Calculated properties

Vac_V (q = 0) in H1 Te2 V1 (R3m) (28-atom cell, from the pure elements) was studied in PET-OMat-S+D3(BJ) (machine-learned potential), where its ΔEf equals 2.50 eV.